Calculated properties

CaMgZr2O6 (Pmn2_1)
functional: HSE06
remark: doubtful: it includes the strain energy of another functional's geometry
E_form: -3.32 eV/atom

Hf2SnSiO8 (P2/m)
functional: MS1
remark: doubtful: it includes the strain energy of another functional's geometry
E_form: -2.83 eV/atom

Pd2CdAuZn (Cmcm)
functional: PET-OMat-S (machine-learned potential)
E_form: -0.41 eV/atom

LaAuAg (I4mm)
functional: OFR2
remark: doubtful: it includes the strain energy of another functional's geometry
E_form: -0.53 eV/atom

GaScO3 (R3m)
functional: LDA
remark: doubtful: it includes the strain energy of another functional's geometry
E_form: -2.80 eV/atom

AlPb2NbO6 (Amm2)
functional: AM05
remark: doubtful: it includes the strain energy of another functional's geometry
E_form: -2.19 eV/atom

C14H24Si2 (C2/m)
functional: rVV10
E_form: -0.17 eV/atom

YPt5As (P4/mmm)
functional: LAK
remark: doubtful: it includes the strain energy of another functional's geometry
E_form: -0.78 eV/atom

Zr8CoNiGa2 (P422)
functional: HSE06
E_form: -0.31 eV/atom

Hf5As4 (I4/m)
functional: HSE06
remark: doubtful: it includes the strain energy of another functional's geometry
E_form: -0.89 eV/atom

MgSc3Se (Cmmm)
functional: MACE-MPA-0 (machine-learned potential)
E_form: -0.47 eV/atom

NiAg2CuSn2 (Immm)
functional: TM
E_form: -0.02 eV/atom

Rb2CdSnTe4 (I-42m)
functional: LDA
remark: doubtful: it includes the strain energy of another functional's geometry
E_form: -0.62 eV/atom

SbGaF6 (R-3)
functional: HSE06
E_form: -2.52 eV/atom

Cd5Sn3 (P4/mmm)
functional: r2SCAN
E_form: 0.12 eV/atom

HgMoF6 (R-3m)
functional: LDA
remark: doubtful: it includes the strain energy of another functional's geometry
E_form: -2.31 eV/atom